Calculated properties

bilayer of α-In2Se3-type In2S3 (fourfold side up) on α-In2Se3-type In2S3 (fourfold side down) in AbBcA AcBbA stacking, out-of-plane pressure of 4 GPa, stacking labeled bottom to top, anions in uppercase by LDA (remark: not checked against measurements; a layer's own planes slip at some shifts, so it may keep its form only by symmetry) -> energy (enthalpy) relative to AbBcA BaCcB stacking 341.51 meV per unit cell, interlayer spacing between the facing atomic planes 3.175 Å